amorphous InGaZnO4, O atom (bonded to 1 In and 2 Ga; 3.39 Å from the defect) at interstitial H (charge -1; as H on metal; nearest metals In at 1.7 Å, Ga at 1.9 Å, Ga at 2.9 Å, In at 3.4 Å and In at 3.5 Å) | LAK on r²SCAN geometries (remark: such values missed their lab check; a learned potential made the glass; usually not the lowest form at this charge) | ¹⁷O C_Q 5.24 MHz